First-principles data

When H interstitial migration in 3C-silicon carbide (F-43m) (path: the lowest for long-range travel, charge +1) is calculated with DFT (r2SCAN) (remark: it may have changed its form; not checked against measurements), the activation energy for migration in the most favorable orientation, (001) biaxial strain of +2% is 0.582 eV.